Pd substituting for Ge in Bi4Ge3O12 in I-43d (1 in 6) was studied in r²SCAN, where its substitution energy equals 6.73 eV.

Within HSE06, a substitutional sulfur impurity at the arsenic site (SAs) in ordered InAs0.25Sb0.75 in P-1 (1-in-4 replacement) is found to have a substitution energy of -0.97 eV.

Within SevenNet-l3i5 (machine-learned potential), a substitutional magnesium impurity at the zinc site (MgZn) in Y4Au3Zn in P4/mmm (1-in-4 replacement) is found to have a substitution energy of 0.61 eV.

A substitutional zinc impurity at the manganese site (ZnMn) in MnAu2 in Pnma (1-in-8 replacement) was studied in PBEsol, where its substitution energy equals -0.48 eV.